Al2In4N3As3 (Amm2) by r2SCAN+D3(BJ) (remark: doubtful: a label or description may not fit the structure that was computed) → mean distance between the In site and its first-shell neighbors 2.287 angstrom